When LiZrIrGe (F-43m) is calculated with TM, the orientationally averaged effective hole mass (harmonic average) is 0.648 m_0. We ran TASK on CdHgZn2S4 (P3m1) and found that its orientationally averaged effective hole mass (harmonic average) is 0.538 m_0. We ran r2SCAN meta-GGA on Tl2PbI3Cl (Cm) (remark: doubtful) and found that its orientationally averaged effective hole mass (harmonic average) is 1.204 m_0. We ran GGA-PBEsol on K4TlF5 (I4) (remark: doubtful) and found that its orientationally averaged effective hole mass (harmonic average) is 1.166 m_0. When K2Mg2AsP (P4mm) (1/1 superlattice) is calculated with GGA-PBEsol (remark: doubtful), the orientationally averaged effective hole mass (harmonic average) is 0.670 m_0. We ran r2SCAN+D3(BJ) on GaBNAs (P-6m2) and found that its orientationally averaged effective hole mass (harmonic average) is 0.190 m_0. We ran rMS-RPBEl on Cd3MgS2Te2 (R3m) and found that its orientationally averaged effective hole mass (harmonic average) is 0.290 m_0. We ran HISS on Al2InGa2As5 (Cm) and found that its orientationally averaged effective hole mass (harmonic average) is 0.236 m_0 and its E_mix (ref. Al3Ga2As5 and In3Ga2As5, both Imm2) is 4.105 meV/atom. We ran r2SCAN meta-GGA on Be4ZnCd3Se8 (P1) and found that its orientationally averaged effective hole mass (harmonic average) is 0.428 m_0, its highest zone-center phonon frequency of the computed cell is 507.2 1/cm and its E_mix (ref. BeZnSe2 and BeCdSe2, both Pna21) is 6.037 meV/atom. We ran GGA-PBEsol on LiCdP (P6_3mc) and found that its orientationally averaged effective hole mass (harmonic average) is 0.133 m_0, its G_Hill is 31.30 GPa, its Hill-averaged Young's modulus is 79.60 GPa, its elastic stiffness coefficient c11 is 112.3 GPa and its elastic stiffness coefficient c12 is 46.75 GPa. When ZnTl2SiP4 (I-42m) is calculated with mTASK, the orientationally averaged effective hole mass (harmonic average) is 0.196 m_0. When GaAlSb2 (Pmm2) is calculated with r2SCAN+D4, the orientationally averaged effective hole mass (harmonic average) is 0.139 m_0. We ran GGA-PBEsol on Cd4SSeTe2 (I-42m) and found that its orientationally averaged effective hole mass (harmonic average) is 0.138 m_0, its G_Hill is 14.81 GPa, its Hill-averaged Young's modulus is 40.27 GPa, its elastic stiffness coefficient c11 is 60.35 GPa and its elastic stiffness coefficient c12 is 42.29 GPa. We ran DFT-LDA on PbAt2 (P63mc) and found that its orientationally averaged effective hole mass (harmonic average) is 0.356 m_0, its G_Hill is 8.04 GPa, its Hill-averaged Young's modulus is 20.89 GPa, its elastic stiffness coefficient c11 is 30.15 GPa and its elastic stiffness coefficient c12 is 12.83 GPa. When NaMgZnBO3Br2 (R3) is calculated with mBEEF, the orientationally averaged effective hole mass (harmonic average) is 2.859 m_0. We ran AK13 on BaCaBiF (P4/nmm) (remark: doubtful) and found that its orientationally averaged effective hole mass (harmonic average) is 1.440 m_0.